BaSrGeO4 (P21/m) by DFT (r2SCAN) -> quadrupole coupling size (Sr) 46.6 MHz, highest NQR line (Sr) 7.68 MHz, field gradient Vzz (Ge) 2.13 ×10²¹ V/m², field gradient's asymmetry (Ge) 0.67, quadrupole coupling size (Ge) 10.1 MHz, highest NQR line (Ge) 1.62 MHz
VCr2Mn (I4/mmm) by DFT (r2SCAN) -> quadrupole coupling size (Mn) 13.7 MHz, highest NQR line (Mn) 4.11 MHz
ZrTaSn (P4/nmm) by DFT (r2SCAN) -> quadrupole coupling size (Ta) 668 MHz, highest NQR line (Ta) 143 MHz, field gradient Vzz (Sn) -4.06 ×10²¹ V/m², field gradient's asymmetry (Sn) 0.00
trirutile O6Ta2V by r2SCAN+U -> quadrupole coupling size (V) 1.77 MHz, highest NQR line (V) 0.377 MHz
monoclinic Cu2InPd6 (No. 12) by DFT (r2SCAN) -> quadrupole coupling size (In) 102 MHz, highest NQR line (In) 17.0 MHz
tetragonal Cu2MgSc (No. 123) by DFT (r2SCAN) -> quadrupole coupling size (Mg) 2.84 MHz, highest NQR line (Mg) 0.851 MHz, field gradient Vzz (Cu) -0.57 ×10²¹ V/m², field gradient's asymmetry (Cu) 0.00, quadrupole coupling size (Cu) 3.02 MHz, highest NQR line (Cu) 1.51 MHz
rhombohedral Au9BaSr2 (No. 166) by DFT (r2SCAN) -> quadrupole coupling size (Sr) 2.82 MHz, highest NQR line (Sr) 0.470 MHz
tetragonal GaIr4La2Si3 (No. 115) by DFT (r2SCAN) -> quadrupole coupling size (Ga) 10.1 MHz, highest NQR line (Ga) 5.04 MHz
orthorhombic CsNaTe3Zr (No. 63) by r2SCAN+rVV10 -> quadrupole coupling size (Na) 0.563 MHz, highest NQR line (Na) 0.282 MHz, field gradient Vzz (Zr) 3.11 ×10²¹ V/m², field gradient's asymmetry (Zr) 0.69, quadrupole coupling size (Zr) 13.2 MHz, highest NQR line (Zr) 3.68 MHz
Tl2ZrBr4Cl2 (C2/m) by r2SCAN+rVV10 -> quadrupole coupling size (Cl) 6.35 MHz, highest NQR line (Cl) 3.18 MHz
ZnNiPtO4 (Imma) by r2SCAN+U -> quadrupole coupling size (Ni) 21.8 MHz, highest NQR line (Ni) 10.9 MHz
monoclinic MoO6Sr2Zn (No. 14) by DFT (r2SCAN) -> quadrupole coupling size (Zn) 0.969 MHz, highest NQR line (Zn) 0.288 MHz, field gradient Vzz (Mo) 0.57 ×10²¹ V/m², field gradient's asymmetry (Mo) 0.69, quadrupole coupling size (Mo) 0.302 MHz, highest NQR line (Mo) 0.084 MHz
rhombohedral B2CsH8Na (No. 166) by DFT (r2SCAN) -> quadrupole coupling size (Na) 0.136 MHz, highest NQR line (Na) 0.068 MHz, field gradient Vzz (B) -0.38 ×10²¹ V/m², field gradient's asymmetry (B) 0.00, quadrupole coupling size (B) 0.375 MHz, highest NQR line (B) 0.187 MHz
tetragonal Ba2Ge3InPd4 (No. 115) by DFT (r2SCAN) -> quadrupole coupling size (In) 32.8 MHz, highest NQR line (In) 5.47 MHz
trigonal Ag2BaBi2Ca (No. 164) by r2SCAN+rVV10 -> quadrupole coupling size (Ca) 0.461 MHz, highest NQR line (Ca) 0.099 MHz, field gradient Vzz (Ag) 10.0 ×10²¹ V/m², field gradient's asymmetry (Ag) 0.00, field gradient Vzz (Bi) -23.5 ×10²¹ V/m², field gradient's asymmetry (Bi) 0.00
Rb3LiCr2O8 (P-3m1) by DFT (r2SCAN) -> quadrupole coupling size (Cr) 3.82 MHz, highest NQR line (Cr) 1.91 MHz